crystal & theory & remark & result \\
\hline
P6$_3$/mmc La(0001)/P$\bar{4}$m2 AlGaAs$_2$(100) [zincblende (110)] interface & r²SCAN+rVV10 & this method failed a lab check: work of separation & work of separation 2.05 J/m² \\
P$\bar{6}$m2 GaSe(0001)/Fm$\bar{3}$m ScN(100) interface & r²SCAN+rVV10 & - & work of separation 0.44 J/m²; shortest distance across 3.08 Å; interface dipole -0.04 eV \\
P-4m2 AlInAs2(100) [zincblende (110)] on P63/mmc InGaO3(11-20) & r²SCAN+rVV10 & - & work of separation 1.62 J/m²; shortest distance across 1.72 Å; interface dipole 1.06 eV \\
P6/mmm YSi$_2$(11$\bar{2}$0)/Pnma TaVO$_5$(010) interface & r²SCAN+rVV10 & this method failed a lab check: work of separation & work of separation 1.15 J/m² \\
Fm$\bar{3}$m TaC(100)/Pmn2$_1$ Cu$_2$ZnSiS$_4$(110) interface & r²SCAN+rVV10 & this method failed a lab check: work of separation & work of separation 0.70 J/m² \\
P6$_3$/mmc Ti$_3$Al(10$\bar{1}$0)/P4/mmm MnAl(101) interface & r²SCAN+rVV10 & - & work of separation 3.78 J/m²; shortest distance across 2.52 Å; contact potential -0.66 eV \\
Pm$\bar{3}$m ThTe(110)/P$\bar{4}$m2 AlInP$_2$(112) [zincblende (110)] interface & r²SCAN+rVV10 & this method failed a lab check: work of separation & work of separation 1.49 J/m² \\
I4/mmm Pa(110) on Fddd SrN6(001) & r²SCAN+rVV10 & this method failed a lab check: work of separation & work of separation 3.58 J/m² \\
Pm$\bar{3}$m ScAl$_3$(111)/P6$_3$/mcm Ti$_5$Si$_3$(10$\bar{1}$0) interface & r²SCAN+rVV10 & - & work of separation 3.22 J/m²; shortest distance across 2.54 Å; contact potential 0.69 eV \\
Cmcm Sr$_3$Sn$_2$O$_7$(100)/F$\bar{4}$3m AlAs(100) interface & r²SCAN+rVV10 & - & work of separation 1.47 J/m²; shortest distance across 1.78 Å; interface dipole -3.56 eV \\
P6$_3$/m Nb$_3$Te$_4$(10$\bar{1}$0)/P2/c Lu$_2$WO$_6$(001) interface & r²SCAN+rVV10 & this method failed a lab check: work of separation & work of separation 1.34 J/m² \\
Pm$\bar{3}$m ScPt(110)/P$\bar{4}$m2 AlInAs$_2$(112) [zincblende (110)] interface & r²SCAN+rVV10 & this method failed a lab check: work of separation & work of separation 1.87 J/m² \\